DFT results

We ran HSE06 hybrid DFT on N replacing O (N_O) in monoclinic ZrO₂ (charge 0, spin 1/2, on the O site with 3 Zr at a mean 2.09 Å, about C1 symmetry, nucleus: Zr with 6 O at 2.05 to 2.27 Å and 1 N at 2.12 Å, 2.12 Å from the atom with the most spin) (remark: this charge is never the stable one; the isotropic part is numerically unsure by about 3 MHz; the isotropic part lacks core polarization) and found that its a_iso(⁹¹Zr) is 13.4 MHz.
We ran r2SCAN on HSE06 geometries on the N-vacancy pair (N_O–Va_O) in monoclinic ordered Hf₀.₅Zr₀.₅O₂ in Pc (polar orthorhombic phase, Hf and Zr in alternate (001) planes, charge 0, spin 1/2, on the O site with 1 Hf and 2 Zr at a mean 2.11 Å and the O site with 2 Hf and 2 Zr at a mean 2.19 Å, about C1 symmetry, nucleus: Zr with 5 O at 2.04 to 2.26 Å and 1 N at 2.07 Å, 3.93 Å from the atom with the most spin) (remark: the isotropic part is numerically unsure by about 3 MHz; the isotropic part lacks core polarization; in a test radical the isotropic part was over 25% off the all-electron value) and found that its a_iso(⁹¹Zr) is -16.0 MHz.